First-principles data

RPBE run on NiAl (space group Pm-3m), in biaxial tension in (110), equal strains in the plane, free along its normal finished: true stress averaged over the two in-plane directions at ε_biax = 12% = 16.7 GPa, true stress averaged over the two in-plane directions at ε_biax = 13% = 16.4 GPa, true stress averaged over the two in-plane directions at ε_biax = 14% = 15.6 GPa
HISS run on interstitial H in amorphous In-Ga-Zn oxide (In:Ga:Zn = 5:1:3), Fermi level at the conduction band minimum, against ½H2 (remark: a learned potential made the glass; not checked against measurements; some of its traps are shallow in r2SCAN, and may ionise in a larger cell) finished: site-to-site standard deviation of the formation energy in charge state -1 = 0.32 eV
r2SCAN ΔSCF on r2SCAN+rVV10 geometries run on surface of dried amorphous SiO2, with exposed Si atoms under strain and 1.4 free OH per square nanometre, surface O atom (bonded to Si, and to Al of the adsorbate; 0.9 Å below the adsorbate-free surface's top heavy atom) beside reacted AlEt3 (split into C4H10Al (on O) and C2H5 (on Si)), coverage 0.69 per nm² (remark: its lab check passed, but had no case like this; one small patch, and a learned potential made the glass; the surface is metastable, as it has a lower form; other products may be lower) finished: O 1s binding energy (referenced to the vacuum level of the adsorbate-free surface, calibrated to one measured line) = 536.90 eV, binding energy offset of the oxygen 1s photoemission peak from the substrate's own peak = -1.27 eV, O 1s initial-state shift vs. the substrate line = -1.01 eV, final-state term of ΔE_B(O 1s) relative to the substrate peak = -0.26 eV
LAK on r2SCAN geometries run on non-crystalline In–Ga–Zn oxide with [In]:[Ga]:[Zn] = 4:1:1, In atom (bonded to 5 O; 2.47 Å from the defect) at an O vacancy holding two H (charge +2; as one H on metal and a hydroxyl; the missing O was bonded to 3 In and 1 Zn; nearest metals Zn at 1.9 Å, In at 2.1 Å, In at 2.2 Å, In at 2.4 Å and In at 3.6 Å) (remark: such values missed their lab check, which had only other elements; a learned potential made the glass; the sign means little, as η is near 1) finished: C_Q (e²qQ/h) of ¹¹⁵In = -241 MHz
r2SCAN+rVV10 run on β-Si3N4(0001) with NH2 and NH coverages of 6.0 and 6.0 nm⁻², etch step (*N)2(*NH)SiF + NH3(g) → (*N)2SiF(NH2)···*NH2 (NH3 adding across the Si-N back bond (to *NH)), 1.50 nm² cell finished: Si-N distance at the transition state (a bond that the reaction forms) = 1.94 Å, N-H distance at the transition state (a bond that the reaction forms) = 1.28 Å, nitrogen–hydrogen separation in the transition state for the bond that breaks = 1.25 Å, ν_imag(TS) (lower bound) = 1163 1/cm
r2SCAN+rVV10 run on amorphous HfO2 with 6.7 OH/nm², reaction C2F3O2* + H* → CF3COOH at a full inhibitor layer of CF3COOH (bound by CF3COOH + OH* → C2O2F3* + H2O; 4.2 per nm²), 1.19 nm² cell (remark: one patch of a glass that a learned potential made) finished: Bader charge of the reacting H atom at the transition state = 0.66 e
G0W0 from r2SCAN + r2SCAN relaxation energies run on 2H-AlN, Re replacing Al (remark: spin-orbit coupling matters here, and is left out; less sure for a partly filled d or f shell; the host's gap may be too narrow; not converged with the cell's size; not checked against measurements) finished: (+/0) level relative to the valence band maximum = 3.61 eV
binary-encounter-Bethe (BEB) theory on Hartree-Fock orbitals with an ωB97M-V threshold run on gaseous SnH2Me, name: dihydrido(methyl)tin (remark: not checked against measurements) finished: Maxwellian electron-impact ionization rate coefficient at T_e = 2 eV = 5.2e-16 m³/s, Maxwellian electron-impact ionization rate coefficient at T_e = 3 eV = 3.1e-15 m³/s, Maxwellian electron-impact ionization rate coefficient at T_e = 5 eV = 1.6e-14 m³/s, Maxwellian electron-impact ionization rate coefficient at T_e = 10 eV = 7e-14 m³/s
HSE06 on r2SCAN geometries run on low-density amorphous InGaZnO4 (5.53 g/cm³), In atom (neighbours O at 2.07, 2.11, 2.15, 2.15 and 2.29 Å; H at 2.01 Å; nearest metal Ga at 3.00 Å; 2.01 Å from the defect) at an O vacancy holding one H (charge 0; as H on metal; the missing O was bonded to 2 In, 1 Ga and 1 Zn; nearest metals Zn at 1.6 Å, In at 2.1 Å, In at 2.7 Å, Ga at 3.2 Å and Zn at 3.5 Å) (remark: a learned potential made the glass; this form is never the stable one in HSE06) finished: N_s↑ − N_s↓ in the atom's PAW sphere = 0.011 electrons, α minus β p-electron population in the atom's PAW sphere = 0.014 electrons, spin-up minus spin-down d occupation in the atom's PAW sphere = 0.009 electrons
harmonic transition-state theory on RPBE//rev-vdW-DF2 run on HCN* dissociation to CN* + H* over Si-terminated TiSi(210) (lattice constants b < c < a) finished: 200 °C forward rate constant, log10(k/s⁻¹) = 3.9, 300 °C forward rate constant, log10(k/s⁻¹) = 5.6, 400 °C forward rate constant, log10(k/s⁻¹) = 6.7, base-10 logarithm of the per-site reverse rate constant in s⁻¹ at 300 °C and unit coverages = 7.6, common logarithm of the reaction probability per molecule striking the surface from the gas at 300 °C = -3.7
GGA-PBEsol run on Ta2 cluster adsorbed on clean alpha-Al2O3(0001), unreacted with the surface (remark: the same calculation in r2SCAN+rVV10 missed its lab check) finished: energy of the heaped or upright form less the flat-lying form = 0.86 eV
HSE run on N on O's site in amorphous In-Ga-Zn oxide (In:Ga:Zn = 1:4:1), mean over 3 sites with 1 In + 2 Ga around the replaced O (remark: a learned potential made the glass; not checked against measurements, and a related check on crystals missed; a single hole may be bound too weakly) finished: (+/0) level's depth below the conduction band minimum = 1.37 eV, (0/-) level's depth below the conduction band minimum = 0.79 eV, (+/0) level relative to the valence band maximum = 1.57 eV, (0/-) level relative to the valence band maximum = 2.15 eV